an unsupported (100) nanosheet comprising 6 cationic layers of orthorhombic Pca21-HfO2 (polar axis along c, 2 O per surface replaced by 2 F each, per 25 Å² cell) was studied in HSE06 on r²SCAN+rVV10 geometries (remark: not checked against measurements; the bare film is only metastable), where its formation energy of the F-substituted slab from the clean slab and HF with loss of H2O, per O replaced by 2 F (negative if favourable) equals -2.052 eV and its IP − IP_bare (each from the bulk valence band edge and averaged over both faces) equals 1.55 eV.
a T-phase (P42/nmc) Hf0.5Zr0.5O2 (110) film with 6 layers of metal ions and vacuum on both sides (Miller indices referred to a 3.6 × 3.6 × 5.2 Å cell, alternating Hf and Zr planes, 2 H2O adsorbed per 26 Å² cell on each surface) was studied in r²SCAN on r²SCAN+rVV10 geometries (remark: the same calculation in r2SCAN+rVV10 missed its lab check; the bare film is only metastable; it may have no barrier to the lower form; only metastable), where its adsorption energy per H2O relative to the bare film (negative if favorable) equals -1.793 eV.
a free-standing (001) film of 6 cation layers cut from polar orthorhombic (Pca21) ZrO2 (polar axis c, with 1 × (Cl⁻ added on the positive face and H⁺ added on the negative face) per 27 Å² cell) was studied in LDA on r²SCAN+rVV10 geometries (remark: not checked against measurements; rough, as the bare film leaves this phase), where its ΔE_rxn per pair of charges added to the faces (clean-slab reference, HCl consumed, exothermic if negative) equals -1.787 eV.